Relaxed structures from a DFT study of the Ga vacancy at the perfect basal screw dislocation in GaN (P63mc)

They can include metastable forms and reference structures, such as a clean host or a free molecule. Learned potentials proposed many of the starting structures, and made any amorphous part.

The defect in the dipole's cell (Ga287N288, charge +2, net moment 1 μB), relaxed in r2SCAN:
575
Lattice="16.6421 -15.5336 1.5917 16.5744 15.5336 -1.592 0 0 12.7345" pbc="T T T"
N 23.275 7.42 -0.76
Ga 10.38 8.06 -0.582
Ga 21.439 8.09 -0.573
N 21.413 4.894 -0.497
N 12.22 7.439 -0.453
N 21.445 10.038 -0.52
Ga 12.219 5.491 -0.418
Ga 17.723 5.524 -0.377
N 17.742 7.465 -0.438
Ga 15.901 8.096 -0.403
N 15.914 10.042 -0.375
Ga 12.234 10.654 -0.426
Ga 17.751 10.686 -0.395
N 15.895 4.867 -0.344
N 17.754 12.634 -0.303
N 12.198 2.26 -0.212
N 17.684 2.274 -0.22
Ga 15.854 2.921 -0.197
Ga 15.92 13.268 -0.247
Ga 17.694 0.33 0.017
Ga 26.14 0.273 -0.015
N 15.892 -0.324 0.077
Ga 12.23 0.315 0.146
N 3.873 2.284 0.225
Ga 29.765 2.92 0.235
Ga 15.914 -2.274 0.263
N 12.242 -2.922 0.36
Ga 21.503 -2.245 0.394
N 10.426 -0.325 0.354
N 26.028 2.232 0.394
Ga 10.411 -2.268 0.508
N 10.4 -5.505 0.623
Ga 7.609 2.907 0.571
N 7.612 4.858 0.631
Ga 26.051 5.494 0.594
Ga 23.322 -4.829 0.747
N 23.324 -2.862 0.797
Ga 24.221 2.893 0.812
Ga 24.205 8.086 0.817
Ga 6.705 -4.845 0.904
N 6.696 -2.893 0.947
N 24.216 4.844 0.854
N 27.04 -5.53 1.025
Ga 9.442 5.484 0.981
N 9.434 7.437 0.991
N 20.502 7.476 1.035
Ga 20.481 5.542 1.097
Ga 13.143 8.08 1.147
Ga 18.661 8.11 1.147
Ga 20.513 10.686 1.092
Ga 4.864 -2.265 1.172
Ga 27.071 -2.294 1.233
N 9.393 2.248 1.232
N 20.445 2.295 1.23
N 13.144 4.855 1.192
N 18.654 4.881 1.212
Ga 14.974 5.505 1.24
N 14.984 7.453 1.189
N 13.155 10.028 1.168
N 18.673 10.053 1.186
Ga 14.991 10.676 1.222
N 28.898 -2.932 1.296
Ga 6.649 0.358 1.322
Ga 18.608 2.937 1.334
N 14.998 12.625 1.33
Ga 18.673 13.274 1.297
N 4.848 -0.315 1.404
N 14.952 2.268 1.411
Ga 13.119 2.909 1.372
N 27.131 -0.352 1.506
N 32.576 -0.317 1.535
Ga 1.181 0.336 1.52
Ga 20.455 0.36 1.495
N 18.661 -0.313 1.603
Ga 28.921 0.314 1.551
Ga 14.974 0.321 1.656
N 15.023 -13.254 1.758
Ga 18.695 -12.601 1.774
N 13.161 -0.327 1.753
N 28.838 2.267 1.819
N 18.703 -10.649 1.925
Ga 15.018 -10.025 1.929
N 15.001 -2.912 1.872
Ga 13.162 -2.274 1.925
Ga 18.693 -2.266 1.862
Ga 9.444 0.318 1.939
Ga 4.801 2.935 1.857
N 13.177 -10.669 1.987
Ga 20.539 -10.009 2.014
N 15.006 -8.077 1.987
Ga 13.164 -7.448 2.046
Ga 18.698 -7.43 2.011
N 18.704 -5.477 1.987
Ga 15.002 -4.861 1.972
N 20.543 -2.878 1.984
N 6.595 2.249 2.04
Ga 27.007 2.9 1.956
N 20.538 -8.057 2.109
N 13.167 -5.502 2.052
Ga 20.542 -4.84 2.072
N 9.465 -2.907 2.141
N 26.992 4.847 2.15
N 9.467 -8.093 2.204
Ga 9.473 -4.854 2.228
Ga 6.664 5.493 2.213
Ga 24.242 -7.444 2.346
N 24.255 -5.482 2.353
N 23.273 7.451 2.431
N 7.636 -5.497 2.47
Ga 7.645 -2.252 2.529
Ga 24.318 -2.297 2.468
N 23.173 2.343 2.459
Ga 23.271 5.508 2.454
Ga 26.113 -4.897 2.609
N 24.53 -0.446 2.626
N 10.386 4.848 2.608
Ga 10.379 8.06 2.599
Ga 21.435 8.107 2.614
N 21.419 4.914 2.685
N 12.22 7.439 2.731
N 17.742 7.465 2.745
N 21.444 10.051 2.666
N 26.131 -2.966 2.767
N 3.933 -2.899 2.763
N 7.695 -0.311 2.753
Ga 23.045 0.488 2.782
Ga 10.371 2.903 2.823
Ga 21.352 2.992 2.77
N 15.899 4.867 2.839
Ga 12.219 5.491 2.765
Ga 17.727 5.521 2.803
Ga 15.901 8.097 2.781
N 15.911 10.044 2.809
Ga 12.229 10.658 2.756
Ga 17.748 10.69 2.789
Ga 29.808 -2.278 2.917
N 17.747 12.638 2.882
Ga 15.912 13.27 2.937
Ga 3.916 0.348 3.049
N 12.197 2.259 2.973
N 17.711 2.278 2.951
Ga 15.872 2.919 2.981
N 2.096 -0.311 3.086
N 21.385 -0.302 3.148
N 29.824 -0.328 3.131
Ga 26.161 0.292 3.127
Ga 31.646 0.325 3.141
Ga 17.727 0.332 3.183
N 17.777 -13.25 3.345
N 15.914 -0.319 3.255
Ga 12.232 0.315 3.332
Ga 15.949 -12.61 3.361
Ga 15.921 -2.269 3.442
N 3.87 2.285 3.41
Ga 29.78 2.916 3.408
N 15.941 -10.661 3.508
Ga 17.779 -10.017 3.521
N 12.244 -2.919 3.545
N 17.766 -2.897 3.463
N 10.428 -0.324 3.539
N 21.464 -10.646 3.607
Ga 12.256 -10.032 3.6
N 12.239 -8.085 3.647
N 17.772 -8.066 3.594
Ga 15.931 -7.439 3.578
N 15.932 -5.489 3.566
Ga 12.243 -4.864 3.648
Ga 17.767 -4.85 3.563
Ga 21.489 -2.266 3.583
N 26.045 2.25 3.561
Ga 21.469 -7.433 3.716
N 21.477 -5.473 3.689
Ga 10.412 -2.266 3.691
Ga 10.402 -7.442 3.779
N 10.403 -5.497 3.808
Ga 7.609 2.909 3.755
N 7.611 4.861 3.816
Ga 26.064 5.507 3.767
N 23.303 -8.085 3.909
Ga 23.317 -4.846 3.931
Ga 24.249 2.92 3.92
N 23.307 -2.88 4.022
N 24.218 4.852 4.036
Ga 24.209 8.104 4.001
Ga 6.706 -4.84 4.087
N 6.697 -2.889 4.13
N 27.037 -5.528 4.21
Ga 9.445 5.48 4.165
N 9.438 7.433 4.175
N 20.502 7.481 4.222
Ga 20.48 5.548 4.28
Ga 13.142 8.082 4.329
Ga 18.659 8.112 4.33
Ga 20.512 10.69 4.277
Ga 4.864 -2.264 4.355
Ga 27.048 -2.296 4.404
N 9.392 2.249 4.417
N 20.461 2.302 4.41
N 13.144 4.856 4.376
N 18.657 4.884 4.397
Ga 14.975 5.506 4.421
N 14.982 7.454 4.372
N 13.151 10.033 4.351
N 18.673 10.054 4.368
Ga 14.989 10.678 4.405
N 28.881 -2.925 4.483
Ga 6.65 0.359 4.505
Ga 18.615 2.94 4.516
N 14.987 12.628 4.516
Ga 18.674 13.275 4.479
N 4.849 -0.314 4.587
N 14.958 2.268 4.587
Ga 13.123 2.909 4.552
N 27.084 -0.344 4.708
N 32.553 -0.315 4.718
Ga 1.167 0.335 4.704
Ga 28.898 0.309 4.736
Ga 20.44 0.367 4.7
N 18.654 -0.309 4.796
Ga 14.987 0.321 4.835
N 15.03 -13.258 4.94
N 13.171 -0.324 4.935
Ga 18.691 -12.603 4.96
Ga 18.681 -2.262 5.044
N 28.859 2.262 4.995
Ga 4.801 2.937 5.041
N 18.699 -10.651 5.109
Ga 15.023 -10.025 5.112
N 15.007 -2.908 5.053
Ga 13.167 -2.272 5.108
Ga 9.444 0.319 5.123
Ga 27.055 2.912 5.099
N 13.184 -10.671 5.17
Ga 20.536 -10.014 5.196
N 15.01 -8.076 5.172
Ga 13.17 -7.444 5.229
Ga 18.692 -7.432 5.193
N 13.171 -5.498 5.236
N 18.693 -5.478 5.169
Ga 15.007 -4.857 5.155
N 20.523 -2.886 5.171
N 6.595 2.251 5.223
N 20.532 -8.062 5.29
Ga 20.528 -4.849 5.25
N 9.465 -2.902 5.325
N 26.997 4.852 5.327
N 9.468 -8.085 5.387
Ga 9.475 -4.847 5.412
Ga 6.663 5.496 5.4
Ga 24.245 -7.466 5.522
N 24.258 -5.509 5.529
N 23.19 2.301 5.644
Ga 23.26 5.53 5.625
N 23.274 7.458 5.613
N 7.638 -5.486 5.656
Ga 24.3 -2.296 5.669
Ga 7.644 -2.25 5.713
Ga 26.107 -4.899 5.788
N 10.386 4.85 5.793
Ga 10.379 8.06 5.781
Ga 21.431 8.107 5.802
N 3.933 -2.896 5.947
N 7.694 -0.309 5.937
N 21.427 4.912 5.865
Ga 12.219 5.492 5.947
N 12.218 7.442 5.913
N 17.742 7.467 5.928
N 21.443 10.049 5.851
Ga 12.23 10.662 5.941
N 26.116 -2.962 5.953
Ga 10.372 2.904 6.006
Ga 21.36 2.995 5.954
N 15.898 4.868 6.022
Ga 17.726 5.525 5.986
Ga 15.901 8.097 5.963
N 15.913 10.044 5.99
Ga 17.75 10.688 5.973
Ga 29.795 -2.277 6.102
N 17.704 2.28 6.127
N 17.752 12.635 6.063
Ga 15.918 13.269 6.117
Ga 3.916 0.349 6.229
Ga 23.066 0.486 6.205
N 12.199 2.26 6.154
Ga 15.867 2.921 6.161
N 24.508 -0.535 6.338
N 2.096 -0.31 6.263
N 21.379 -0.305 6.335
N 29.791 -0.325 6.328
Ga 26.169 0.285 6.346
Ga 31.63 0.325 6.328
N 15.918 -0.317 6.444
Ga 17.73 0.336 6.374
N 17.771 -13.252 6.531
Ga 15.943 -12.613 6.548
Ga 12.232 0.316 6.512
Ga 15.92 -2.268 6.629
N 3.87 2.285 6.593
Ga 29.766 2.914 6.605
N 15.94 -10.663 6.695
Ga 17.778 -10.017 6.706
Ga 17.768 -4.847 6.75
N 12.244 -2.918 6.726
N 17.768 -2.892 6.653
N 10.428 -0.323 6.722
N 26.124 2.245 6.712
N 21.464 -10.643 6.793
Ga 12.267 -10.027 6.78
N 12.241 -8.083 6.83
N 17.773 -8.064 6.781
Ga 15.931 -7.438 6.763
N 15.933 -5.487 6.752
Ga 12.245 -4.862 6.832
Ga 21.453 -2.266 6.76
Ga 21.452 -7.447 6.901
N 21.445 -5.488 6.876
Ga 10.412 -2.265 6.875
Ga 7.61 2.91 6.938
Ga 24.429 3.02 6.852
Ga 10.406 -7.436 6.961
N 10.405 -5.494 6.992
N 7.611 4.863 7
Ga 26.096 5.526 6.953
N 23.3 -8.074 7.097
Ga 23.285 -4.928 7.085
N 23.248 -2.973 7.157
N 24.229 4.852 7.203
Ga 24.205 8.095 7.194
Ga 6.706 -4.839 7.274
N 6.697 -2.889 7.315
Ga 9.444 5.485 7.349
N 27.034 -5.52 7.393
N 9.435 7.443 7.358
N 20.504 7.459 7.408
Ga 4.864 -2.263 7.539
Ga 20.487 5.521 7.474
Ga 13.143 8.081 7.511
Ga 18.662 8.104 7.515
N 13.156 10.031 7.529
Ga 20.513 10.688 7.463
Ga 27.037 -2.283 7.588
N 9.393 2.25 7.6
N 20.433 2.319 7.569
N 13.143 4.857 7.558
N 18.652 4.888 7.581
Ga 14.973 5.506 7.604
N 14.983 7.454 7.554
N 18.675 10.048 7.551
Ga 14.994 10.676 7.588
N 28.864 -2.915 7.673
Ga 6.65 0.359 7.687
Ga 13.121 2.911 7.735
Ga 18.592 2.949 7.693
N 15.001 12.624 7.694
Ga 18.675 13.275 7.662
N 4.848 -0.313 7.769
N 14.955 2.27 7.769
N 32.567 -0.315 7.887
Ga 1.175 0.337 7.88
Ga 20.464 0.401 7.876
N 18.678 -0.298 7.995
N 27.039 -0.329 7.974
Ga 14.977 0.323 8.015
Ga 28.898 0.316 7.953
N 15.017 -13.259 8.13
Ga 18.691 -12.603 8.142
N 13.164 -0.325 8.117
N 15.002 -2.91 8.236
Ga 18.675 -2.252 8.238
N 28.827 2.265 8.199
Ga 4.802 2.937 8.224
N 18.699 -10.651 8.293
Ga 15.02 -10.026 8.297
Ga 15.004 -4.858 8.339
Ga 13.163 -2.272 8.292
Ga 9.444 0.32 8.306
Ga 27.009 2.911 8.338
N 13.178 -10.674 8.358
Ga 20.535 -10.014 8.385
N 15.007 -8.078 8.355
Ga 13.168 -7.445 8.416
Ga 18.694 -7.427 8.379
N 13.168 -5.499 8.42
N 18.702 -5.469 8.356
Ga 20.534 -4.828 8.45
N 20.533 -2.84 8.381
N 6.596 2.251 8.406
N 20.531 -8.062 8.483
N 9.464 -2.906 8.509
N 26.988 4.841 8.518
N 9.47 -8.081 8.569
Ga 9.475 -4.852 8.598
Ga 6.664 5.498 8.585
Ga 24.242 -7.454 8.716
N 24.25 -5.471 8.726
Ga 24.244 -2.609 8.744
N 7.636 -5.494 8.842
Ga 23.261 5.475 8.835
N 23.27 7.418 8.793
Ga 7.644 -2.25 8.897
Ga 26.12 -4.914 8.979
N 10.386 4.852 8.975
Ga 10.38 8.063 8.967
Ga 21.436 8.098 8.982
N 21.445 10.042 9.032
N 3.934 -2.897 9.131
N 26.082 -2.919 9.132
N 7.693 -0.309 9.12
N 21.429 4.825 9.051
Ga 12.219 5.493 9.132
N 12.219 7.443 9.096
N 17.741 7.465 9.112
Ga 15.9 8.096 9.147
Ga 12.242 10.654 9.124
N 22.879 1.755 9.224
Ga 10.371 2.906 9.19
Ga 21.263 2.897 9.194
N 15.894 4.868 9.205
Ga 17.721 5.524 9.172
N 15.914 10.042 9.174
Ga 17.752 10.685 9.156
N 17.755 12.633 9.247
Ga 29.815 -2.275 9.284
N 12.198 2.261 9.337
N 17.698 2.284 9.314
Ga 15.86 2.922 9.345
Ga 15.923 13.269 9.302
N 2.097 -0.31 9.445
Ga 3.917 0.349 9.412
N 29.851 -0.325 9.492
N 21.455 -0.167 9.525
Ga 17.704 0.34 9.546
Ga 31.667 0.329 9.501
N 15.9 -0.319 9.62
N 17.772 -13.25 9.714
Ga 15.944 -12.61 9.731
Ga 12.23 0.316 9.696
Ga 26.306 0.351 9.667
N 17.757 -2.901 9.832
Ga 15.914 -2.269 9.812
N 3.871 2.285 9.776
Ga 29.767 2.921 9.792
N 15.941 -10.661 9.878
Ga 17.778 -10.015 9.889
Ga 15.929 -7.44 9.947
N 15.93 -5.491 9.935
Ga 17.763 -4.852 9.933
N 12.242 -2.921 9.911
N 10.426 -0.324 9.905
N 22.625 0.572 9.877
N 25.981 2.231 9.914
N 21.466 -10.643 9.977
Ga 12.262 -10.033 9.971
N 12.236 -8.088 10.014
N 17.772 -8.062 9.964
Ga 12.242 -4.865 10.017
Ga 21.486 -2.24 9.968
Ga 21.462 -7.435 10.086
N 21.468 -5.469 10.06
Ga 10.411 -2.267 10.059
Ga 7.61 2.91 10.122
Ga 26.035 5.467 10.138
Ga 10.4 -7.447 10.159
N 10.402 -5.502 10.178
N 7.612 4.862 10.183
N 23.302 -8.073 10.282
Ga 23.298 -4.876 10.319
N 23.293 -2.859 10.349
Ga 24.137 2.804 10.375
N 24.194 4.763 10.368
Ga 24.202 8.082 10.373
Ga 6.705 -4.841 10.458
N 6.696 -2.891 10.499
Ga 9.444 5.485 10.532
N 9.437 7.441 10.541
N 27.039 -5.516 10.573
N 20.504 7.455 10.581
Ga 20.514 10.684 10.645
Ga 4.864 -2.264 10.723
N 13.143 4.856 10.742
Ga 20.485 5.517 10.652
N 14.984 7.452 10.739
Ga 13.144 8.079 10.698
Ga 18.663 8.102 10.697
N 13.158 10.026 10.717
N 18.676 10.046 10.736
N 28.897 -2.935 10.843
Ga 27.081 -2.284 10.804
N 9.393 2.249 10.783
N 20.376 2.279 10.833
N 18.647 4.883 10.763
Ga 14.973 5.505 10.789
Ga 14.995 10.674 10.772
Ga 18.676 13.273 10.847
Ga 6.649 0.358 10.871
Ga 13.119 2.91 10.92
Ga 18.566 2.946 10.904
N 15.006 12.622 10.878
N 4.848 -0.314 10.953
N 14.954 2.269 10.956
N 27.228 -0.36 11.118
N 32.575 -0.315 11.075
Ga 1.182 0.337 11.067
Ga 28.994 0.326 11.128
Ga 20.347 0.362 11.139
N 18.598 -0.334 11.165
Ga 14.975 0.321 11.201
N 15.021 -13.255 11.312
Ga 18.693 -12.601 11.325
N 13.162 -0.326 11.301
N 15.001 -2.912 11.421
Ga 18.669 -2.282 11.42
N 28.822 2.273 11.371
Ga 4.803 2.937 11.407
N 13.179 -10.67 11.542
N 18.702 -10.648 11.476
Ga 15.021 -10.025 11.482
N 15.006 -8.077 11.539
N 18.698 -5.473 11.538
Ga 15.003 -4.861 11.524
N 20.53 -2.869 11.541
Ga 13.162 -2.274 11.476
Ga 9.443 0.319 11.49
Ga 26.978 2.895 11.543
Ga 20.538 -10.009 11.568
Ga 13.166 -7.449 11.6
Ga 18.695 -7.429 11.563
N 13.167 -5.503 11.604
Ga 20.532 -4.837 11.632
N 6.596 2.25 11.589
N 20.536 -8.056 11.664
N 9.463 -2.907 11.692
N 26.976 4.836 11.699
N 9.456 -8.115 11.753
Ga 9.471 -4.854 11.781
N 24.645 -0.424 11.813
Ga 6.665 5.497 11.768
Ga 24.244 -7.448 11.902
N 24.258 -5.482 11.906
Ga 23.066 0.46 11.92
N 7.635 -5.503 12.021
Ga 24.351 -2.269 11.997
Ga 23.27 5.465 12.007
Ga 7.644 -2.251 12.081
N 23.188 2.353 12.058
Ga 26.118 -4.894 12.166
N 10.386 4.85 12.159
N 26.145 -2.967 12.323
N 3.935 -2.9 12.314
N 7.693 -0.31 12.304
Ga 21.361 2.967 12.341
Ga 10.371 2.905 12.374
Ga 29.819 -2.279 12.47
N 2.099 -0.311 12.632
Ga 3.918 0.349 12.597
N 21.436 -0.288 12.668
N 29.869 -0.331 12.694
Ga 31.676 0.329 12.697
N 17.775 -13.249 12.897
Ga 15.947 -12.609 12.914
N 17.76 -2.903 13.023
N 15.942 -10.66 13.061
Ga 17.779 -10.015 13.073
N 17.772 -8.064 13.147
Ga 15.93 -7.44 13.131
N 15.93 -5.491 13.119
Ga 17.765 -4.855 13.121
N 21.466 -10.644 13.159
Ga 12.247 -10.037 13.151
N 12.233 -8.09 13.196
N 21.483 -5.466 13.238
Ga 12.239 -4.867 13.199
Ga 10.394 -7.454 13.331
Ga 21.471 -7.427 13.269
N 23.305 -8.078 13.464
